compound, symmetry, theory, Sr 4d contribution to N(EF) in states per eV per Sr atom, Zn 3d contribution to N(EF) in states per eV per Zn atom, Ir 5d contribution to N(EF) in states per eV per Ir atom, O 2p contribution to N(EF) in states per eV per O atom
Sr4ZnIr3O12, P-1, r2SCAN, 0.021, 0.005, 0.55, 0.095